Simulation summary

DFT-r2SCAN gives Pb substituting for Zr (site 2 of 4) in HfZr7N8 (C2/m) (1 in 14) a substitutional energy of 6.90 eV.

DFT-PBE gives a phosphorus atom occupying a selenium lattice site (P(Se)) (site 2 of 4) in ordered CdS0.5Se0.5 (#6) (1-in-8 replacement) a substitutional energy of 2.09 eV.

DFT-PBEsol predicts that an iron atom occupying a chromium lattice site (Fe(Cr)) in calcite-type CrBO3 (1-in-8 replacement) has a substitutional energy of 2.32 eV.

PET-OMAD-S (machine-learned potential) predicts that an yttrium atom occupying a barium lattice site (Y(Ba)) in Ba3N (#193) (1-in-18 replacement) has a substitutional energy of -0.60 eV.